conversion of adsorbed CH2CCC and adsorbed oxygen into adsorbed CHCCC and adsorbed OH on Ru(0001); optB88-vdW//rev-vdW-DF2 (remark: the same calculation in rev-vdW-DF2 missed its lab check); E_act vs. separately adsorbed reactants 1.82 eV
reaction Ti(N(CH3)2)3(Cp)* + H* → Ti(N(CH3)2)2(Cp)* + HN(CH3)2* on Al-terminated Al3Ti(110); RPBE//rev-vdW-DF2 (remark: a lower path, on which other bonds change too, may exist; only an estimate, as no saddle converged); E_act vs. separately adsorbed reactants 1.14 eV
reaction RuCl2(CO)3* + Si* → RuCl(CO)3* + SiCl* on Ru/Si-terminated CsCl-type RuSi(110); r²SCAN+rVV10//rev-vdW-DF2 (remark: the same calculation in rev-vdW-DF2 missed its lab check); E_act vs. separately adsorbed reactants 0.46 eV
the reaction HI* + O* → OH* + I* on Si-terminated NiSi2(111); r²SCAN+rVV10//rev-vdW-DF2 (remark: the same calculation in rev-vdW-DF2 missed its lab check; the path may rise further; only an estimate, as no saddle converged); E_act vs. separately adsorbed reactants 0.09 eV
conversion of adsorbed N2H4 and adsorbed oxygen into adsorbed NH2NH and adsorbed OH on Mo(110); rev-vdW-DF2 (remark: this method missed its lab check; the barrier may be too low, as DFT didn't follow the whole path); E_act vs. separately adsorbed reactants 0.69 eV
reaction Ni(acac)* + H* → Ni* + Hacac* on Al/Ni-terminated NiAl(110), Hacac: acetylacetone (enol), acac: acetylacetonate; optB88-vdW//rev-vdW-DF2 (remark: the same calculation in rev-vdW-DF2 missed its lab check; the saddle is only one stage's, and another may be higher; DFT didn't follow the whole path); E_act vs. separately adsorbed reactants 1.53 eV
elementary step Al(CH3CH(CH2)CH3)2* + RhCl3* → Al(CH3CH(CH2)CH3)2Cl* + RhCl2* on RhAl(110) with mixed Al/Rh termination; RPBE//rev-vdW-DF2; E_act vs. separately adsorbed reactants 0.31 eV
the reaction WOCl4* + H* → WOCl3* + HCl* on W(110); rev-vdW-DF2 (remark: this method missed its lab check; the barrier may be far too high, as the path may not begin at the reactant's lowest pose; only an estimate, as no saddle converged); E_act vs. separately adsorbed reactants 2.07 eV
the reaction CCHCH2CCCH2CH2CO* + O* → CCHCHCCCH2CH2CO* + OH* on Ir(211); r²SCAN+rVV10//rev-vdW-DF2 (remark: the same calculation in rev-vdW-DF2 missed its lab check); E_act vs. separately adsorbed reactants 1.39 eV
elementary step RhCl(CO)2* + Si* ⟶ Rh(CO)2* + SiCl* on Si-precovered Rh(111) at 9.9 Si per nm², 1.01 nm² surface supercell; r²SCAN+rVV10//rev-vdW-DF2 (remark: the same calculation in rev-vdW-DF2 missed its lab check on clean surfaces' barriers; a pose with a barely broken bond is lower; an adsorbed state may be short-lived; it may split as it lands; the surface itself rearranges; the path may rise further; only an estimate, as no saddle converged; the slab's lower magnetic state isn't used); E_act vs. separately adsorbed reactants 0.26 eV
reaction NiCl2* + SiH3* → NiCl* + SiH3Cl* on Ni-terminated δ-Ni2Si(100) (axes b < a < c); RPBE//rev-vdW-DF2 (remark: further bonds break past the saddle); E_act vs. separately adsorbed reactants 0.96 eV
Si3H8(a) + F(a) → SiH3SiH2SiH2(a) + HF(a) on NbSi2(10-12) (Si-terminated); rev-vdW-DF2 (remark: this method missed its lab check; a lower path, on which other bonds change too, may exist; only an estimate, as no saddle converged); E_act vs. separately adsorbed reactants 1.67 eV